We ran PBE0 on the Mg_Hf-Lu_Hf associate in monoclinic HfO2 (space group P2_1/c) (remark: the host may rearrange around Lu_Hf–Mg_Hf(-1)) and found that its (-/3-) defect level above the top of the valence band is 2.01 eV.
When the point defect V_O in Y3CuO6 (yttrium copper oxide) (space group P-1) (Wyckoff position 2i (0.48, 0.74, 0.98)) is calculated with HSE06 (remark: further charges may be stable), the (2+/+) defect level above the top of the valence band is 0.99 eV and the (2+/+) defect level below the bottom of the conduction band is 1.27 eV.
We ran r²SCAN with HSE06 band edges on Pd vacancy in vysotskite (PdS) (space group P42/m) (site 4j at 0.47 0.26 0) and found that its (2+/0) defect level above the top of the valence band is 0.37 eV and its (2+/0) defect level below the bottom of the conduction band is 0.48 eV.
We ran DD-RSH-CAM on the point defect V_O in paraelectric BaAl2O4 (Wyckoff 2c, x = 1/3, y = 2/3, z = 0.25) (remark: further charges may be stable; The perfect crystal gains by a distortion that a defect or a carrier set off in another calculation, so it is probably unstable at 0 K, and these numbers are for the undistorted form) and found that its (2+/+) defect level above the top of the valence band is 4.32 eV, its (2+/+) defect level below the bottom of the conduction band is 3.49 eV, its (+/0) defect level above the top of the valence band is 4.76 eV and its (+/0) defect level below the bottom of the conduction band is 3.05 eV.